Calculated properties

We ran RPBE//r2SCAN+rVV10 on the etch step (*Si)2SiF2 + HF(g) + NH3(g) → (*Si)SiF3 + *SiH + NH3(g) (HF breaking the Si-Si back bond, with NH3 as the proton's relay; once the site has reacted with 1 HF) on Si(111), with one H on each top Si atom (1.15 nm² cell) (remark: r2SCAN+rVV10 missed its lab check on barriers) and found that its ΔE‡ from an intermediate is 0.81 eV, its transition-state energy relative to the separated reactants is 0.66 eV, its backward barrier from the adsorbed product state is 1.20 eV and its overall barrier height with desorption, max(E_j − E_i) for state j after state i is 1.16 eV. We ran r2SCAN+rVV10 on the etch step (*CH2)SiF2(CH3) + HF(g) → *CH3 + SiF3(CH3)(g) (HF breaking the last Si-C back bond) on (101) surface of α-cristobalite SiO₂ with a single-silanol density of 4.9 nm⁻² (supercell cross-section 1.63 nm²) (remark: this method missed its lab check on barriers) and found that its reaction barrier measured from the adsorbed initial state is 1.81 eV, its transition-state energy relative to the separated reactants is 1.18 eV and its backward barrier from the surface-bound products is 2.73 eV.